First-principles data

[HSE06] Cu_i near the SiO2/Si3N4 interface, 0.5 Å into the amorphous SiO2 from interface 2, bonded to 2 N + 2 O at charge +2, bonded to 1 N + 1 O + 2 Si at charge -1 (remark: one site in one model; a metastable level; not converged with the cell's size; this method missed its lab check): 0/-1 CTL referenced to the VBM of amorphous Si3N4 = 2.86 eV, energy from the 0/-1 transition level up to the amorphous Si3N4 CBM = 1.58 eV, 0/-1 CTL referenced to the VBM of amorphous SiO2 = 5.20 eV, energy from the 0/-1 transition level up to the amorphous SiO2 CBM = 2.28 eV